{"compound": "clean Ir(111)", "system": "surface Ir atom (bonded to 9 Ir, and to Cl and Mo of the adsorbate; 0.1 Å above the adsorbate-free surface's top heavy atom) beside the adsorbed product of the step MoCl4* → MoCl3* + Cl* (earlier: MoCl5 dissociates at its bond to Cl), at a coverage of 0.98/nm²", "method": "PBEsol ΔSCF on r²SCAN+rVV10 geometries", "remark": "its lab check passed, but had no case like this; the product may have lower forms", "core-level Ir 4f7/2 binding energy (from the Fermi level, calibrated to one measured line) [eV]": 60.61, "core-level Ir 4f7/2 binding-energy shift (relative to the substrate's own line) [eV]": -0.20}